Calculated properties

At the DFT (r2SCAN) level, B6Nb2Ti (P6/mmm) shows a net spin moment of 0.00 μB/atom.
According to DFT (r2SCAN), MgZrRh2 (Fm-3m) has a net spin moment of 0.00 μB/atom.
At the r2SCAN+rVV10 level, NaBiSe2 (R-3m) shows a net spin moment of 0.00 μB/atom.
At the DFT (r2SCAN) level, CaWO4 (I41/a) shows a net spin moment of 0.00 μB/atom.
At the DFT (r2SCAN) level, B28Hf6Mg6NaV (P6/m) shows a net spin moment of 0.00 μB/atom.
At the DFT (r2SCAN) level, GaInN2OZn (Cc) shows a net spin moment of 0.00 μB/atom.
According to DFT (r2SCAN), La2NaO6Sb (P2_1/c) has a net spin moment of 0.00 μB/atom.
According to r2SCAN+rVV10, As2CsPTh2 (P3m1) has a net spin moment of 0.00 μB/atom.
According to r2SCAN+rVV10, Al2SrTe4 (I422) has a net spin moment of 0.00 μB/atom.
At the DFT (r2SCAN) level, S2Ta5 (I4/mmm) shows a net spin moment of 0.00 μB/atom.
According to DFT (r2SCAN), C41Si39 (I-4) has a net spin moment of 0.00 μB/atom.
According to DFT (r2SCAN), Mo2TaW2 (R-3m) has a net spin moment of 0.00 μB/atom.